Computed values

crystal	symmetry	system	theory	mean IS (vs. metallic Ir) [mm/s]
MoIr3	Pmmn	193Ir Mössbauer resonance	DFT (r2SCAN)	0.50
La2Ir4Ge3Sb	P-4m2	193Ir Mössbauer resonance	DFT (r2SCAN)	-0.05
La6RhIr3	P2_1/m	193Ir Mössbauer resonance	DFT (r2SCAN)	3.47
La3Ir7Ge2	R-3m	193Ir Mössbauer resonance	DFT (r2SCAN)	0.39
NdIr3	R-3m	193Ir Mössbauer spectrum	DFT (r2SCAN)	0.92
Sr2Ir3Zn9	C2/c	193Ir Mössbauer spectrum	DFT (r2SCAN)	0.22
Mg2Ir12P7	P-6	193Ir Mössbauer spectrum	DFT (r2SCAN)	-0.83
Fe4RuIr3	I4/mmm	193Ir Mössbauer resonance	DFT (r2SCAN)	0.30
La5RuIr2	Cm	193Ir Mössbauer resonance	DFT (r2SCAN)	3.57
La3Ir7Zn2	R-3m	193Ir Mössbauer resonance	DFT (r2SCAN)	0.82
skutterudite Ge3Ir2Se3	-	193Ir Mössbauer resonance	DFT (r2SCAN)	-0.21
NiRh3Ir12	P4/mmm	193Ir Mössbauer resonance	DFT (r2SCAN)	0.25
Ba5AlIr2O11	Pnma	193Ir Mössbauer resonance	DFT (r2SCAN)	-0.42
SrIr2In8	Pbam	193Ir Mössbauer spectrum	DFT (r2SCAN)	-0.99
RhIr4	R-3m	193Ir Mössbauer resonance	DFT (r2SCAN)	0.14
Nb2CoIr5	Amm2	193Ir Mössbauer spectrum	DFT (r2SCAN)	0.79